- Ba6Na2CdIn3 (Immm): GGA-PBEsol formation energy -0.29 eV per atom
- Ga2Ag2SeTe3 (C2, #5): PET-OMAD-S (machine-learned potential) formation energy -0.26 eV per atom
- Pb2Ge7Si (Cm, #8): MACE-MPA-0 (machine-learned potential) formation energy 0.14 eV per atom
- Ag5CdHf6 (Cmm2, #35): HSE formation energy -0.10 eV per atom
- BSi2P (I-42d): r²SCAN formation energy -0.21 eV per atom
- NaIF2 (P63/mmc, #194): GGA-PBEsol formation energy -1.81 eV per atom
- AgGeNS (C2/c): r²SCAN formation energy 0.14 eV per atom
- Zr3S5Te (P31m): LDA formation energy -1.54 eV per atom
- SnPbCaSrO6 (Pc, #7): optB86b-vdW (remark: doubtful: it includes the strain energy of another functional's geometry) formation energy -2.24 eV per atom
- LaNiZnGe2 (I-4m2): GGA-PBEsol formation energy -0.65 eV per atom
- Cu5Cr (P4/mmm, #123): MACE-MPA-0 (machine-learned potential) (remark: not the ground state) formation energy 0.13 eV per atom
- AlIn2As3 (C2221, #20): GGA-PBEsol formation energy -0.27 eV per atom
- SrClI (P4/nmm, #129): HSE (remark: doubtful: it includes the strain energy of another functional's geometry) formation energy -2.32 eV per atom
- AlHgIrTi (F-43m, #216): PET-OMat-S (machine-learned potential) formation energy -0.33 eV per atom
- Na5RbP2 (P3m1, #156): LDA (remark: doubtful: it includes the strain energy of another functional's geometry) formation energy -0.32 eV per atom
- Ga4CO4 (I-4): GGA-PBEsol formation energy -1.34 eV per atom
- ScInB2P4 (I-42m, #121): rVV10 (remark: doubtful: it includes the strain energy of another functional's geometry) formation energy -0.18 eV per atom
- SnPd2Rh (P4/mmm, #123): HSE formation energy -0.52 eV per atom
- Mg4Se3Te (R3m, #160): PET-OMat-S (machine-learned potential) formation energy -1.14 eV per atom
- Al9WTa2 (Fmmm, #69): GGA-PBEsol formation energy -0.25 eV per atom
- Cu2GaAlS2Se2 (C2): MACE-MPA-0 (machine-learned potential) formation energy -0.63 eV per atom
- GaPdLa (C2/m, #12): LDA (remark: doubtful: it includes the strain energy of another functional's geometry) formation energy -0.78 eV per atom
- Al6TiZr (P4/mmm, #123): GGA-PBEsol formation energy -0.43 eV per atom
- CuTiB (Cmcm, #63): RPA@r²SCAN formation energy -0.59 eV per atom
- Al2GaZn2 (P-3m1, #164): HSE formation energy 0.17 eV per atom
- GaTi2B3 (Imm2, #44): r²SCAN formation energy -0.61 eV per atom
- Sr3Mg3As4P2 (P-62m, #189): LDA (remark: doubtful: it includes the strain energy of another functional's geometry) formation energy -0.81 eV per atom
- Sn4SiGe5 (Imm2, #44): optB88-vdW formation energy 0.08 eV per atom
- Sc2AlGaW2O12 (P-3): N12 formation energy -2.46 eV per atom
- NaCs2AsBr2Cl4 (I4/mmm, #139): WC formation energy -1.72 eV per atom
- Ge2N2O (Cmc21): HSE formation energy -0.59 eV per atom
- IrMoZrHf (P4mm, #99): RPA@r²SCAN formation energy -0.53 eV per atom